Computed values

Q: What does r²SCAN molecular dynamics give for one impact of a neutral 50 eV Ar atom on monolayer WSe<sub>2</sub> (perpendicular impact, aimed 1.12 Å laterally from a surface Se at the very top and 1.16 Å from a W atom 1.7 Å beneath the top, 0 K slab) (remark: not checked against measurements; a longer run might end differently; one trajectory, not a mean)?
A: The number of bonds of the slab remaining broken among retained atoms, after relaxation is 5 and the new-bond count of the slab between retained atoms, after relaxing is 3.

Task: estimate the r²SCAN molecular dynamics result for one impact of a neutral 50 eV Ar atom on non-crystalline Al<sub>2</sub>O<sub>3</sub> with F, in reconstructed form (normal-incidence trajectory aimed 0.1 Å off the highest atom (F), 0.07 Å from F at height 1.3 Å above the top and 0.98 Å from top-level Al, slab at 0 K) (remark: not checked against measurements; one trajectory, not a mean; a learned potential made the glass).
Answer: number of bonds of the slab remaining broken among retained atoms, after relaxation 4 and new-bond count of the slab between retained atoms, after relaxing 3